[rev-vdW-DF2] MgSiSe3 (Cmc21): calculated electronic band gap = 1.17 eV
[r2SCAN] VW4Ge2Si (I4/mcm), (112) surface: work function = 4.35 eV
[r2SCAN] Ta15C13 (Immm), (130) surface: surface formation energy = 1.79 J/m²
[HSE06] monoclinic Ag1 Bi2 O6 (C2/m, #12): calculated minimum direct band gap = 1.09 eV
[r2SCAN+rVV10] rhombohedral As2 Cd2 S2 Sr3 (R-3m, #166), neutral V_S, S-rich: formation energy E_f = 5.34 eV
[r2SCAN] monoclinic Mg1 Nb2 O10 Pb2 (P2_1, #4): V/N = 12.5 Å3/atom
[r2SCAN] tetragonal Ge3 Sb5 Ti4 (P-42m, #111), (100) face: work function = 4.53 eV
[r2SCAN] trigonal C12 Lu2 Zr11 (P-3, #147): calculated electronic band gap = 0.00 eV
[r2SCAN] tetragonal La2 Se4 Sr1 (I-42d, #122): B0 = 58 GPa
[a learned potential, on a structure that the potential relaxed and DFT didn't] monoclinic Ba4 Cu1 N8 Ta3 (P2_1/c, #14): V_MLIP (MLIP-relaxed geometry, not DFT-relaxed) = 17.98 Å3/atom, MLIP formation energy (MLIP-relaxed structure, no DFT relaxation) = -1.015 eV per atom, MLP-predicted formation energy with respect to competing phases for a structure relaxed by the MLP only, without DFT = 71 meV per atom
[PBEsol] tetragonal Al1 Nb1 Ti1 (I4mm, #107), (103) face: surface formation energy = 1.99 J/m²
[r2SCAN+rVV10] tetragonal Bi2 O6 Y1 (I4/mmm, #139): V/N = 12.7 Å3/atom
[r2SCAN] orthorhombic Bi1 C1 Y3 (Cmmm, #65), (001) face: surface formation energy = 0.88 J/m²
[r2SCAN] TaMoB2 (P21/m), (210) surface (remark: on (210), next to Ta, at a higher saddle than the lowest, with the bond at 1.24 Å): r2SCAN transition-state energy for N2 dissociation = 0.43 eV
[DD-RSH-CAM with spin-orbit coupling] orthorhombic Cu1 Lu1 Se2 (Pnma, #62): calculated Eg^dir − Eg (DD-RSH-CAM) = 0.03 eV
[r2SCAN] Ru2NbGe (I4/mmm), (213) surface: surface formation energy = 1.90 J/m²